In experiments on ZnSO4 (Pnma), the formation enthalpy is -1.687 eV/atom (291 K). Within PBE+D3(BJ), zinc(II) sulfate (ZnSO4) (#216) is found to have a formation energy of -1.22 eV/atom.
Zr7Ba2O16 (#148) was studied in GGA-PBE (remark: doubtful: it includes the strain energy of another functional's geometry), where its formation energy equals -3.33 eV/atom.
Within MACE-MPA-0 (machine-learned potential), Hf2SrCaO6 (#123) is found to have a formation energy of -3.46 eV/atom.
Sn2FeNbO6 (P4/mmm) was studied in LDA (remark: doubtful: it includes the strain energy of another functional's geometry), where its formation energy equals -1.93 eV/atom.
NiFeV2S2 (#6) was studied in GGA-PBE, where its formation energy equals -0.35 eV/atom.
Within GGA-PBEsol, ScAgCs2Cl6 (#164) is found to have a formation energy of -1.86 eV/atom.
AlGaCr4B4 (#65) was studied in MACE-MPA-0 (machine-learned potential), where its formation energy equals -0.40 eV/atom.
Within r²SCAN, CoPtSi (#216) (remark: doubtful: it includes the strain energy of another functional's geometry) is found to have a formation energy of -0.04 eV/atom.